DFT results

According to r2SCAN, Ti2CN (P4/mmm) has a net magnetic moment μ of 0.00 μ_B/atom. According to isotropic Eliashberg theory in PBEsol, the strontium ruthenium boride SrRu2B2 (I4/mmm) has an isotropic Eliashberg Tc of 0.1 K. At the HSE06 level, the zinc tungsten nitride ZnWN2 (P63/mmc) shows a calculated lowest direct bandgap of 2.38 eV, a crystallographic density Dx of 11.79 g/cc and a decomposition energy (negative if stable) of 12 meV per atom. According to optB86b-vdW, the lead mercury oxide PbHgO2 (R-3m) has a formation enthalpy of -0.76 eV atom⁻¹.